A neutral Fe vacancy defect in tetragonal FeSe (Fe-rich) was studied in r²SCAN+rVV10, where its ΔEf equals 0.4 eV. Within r²SCAN+rVV10, a neutral Se vacancy in Mo2SeS3 [P-6m2] (Se-rich) is found to have a ΔEf of 2.5 eV. Within r²SCAN+U, a neutral Ni vacancy defect in double perovskite Sr₂NiIrO₆ [P2₁/c] (Ni-rich) is found to have a ΔEf of 3.9 eV. A neutral Ba vacancy defect in 6H-perovskite Ba₃NdRu₂O₉ [P6₃/mmc] (4f site at (1/3, 2/3, 0.11), Ba-rich limit) was studied in r2SCAN, where its ΔEf equals 6.0 eV.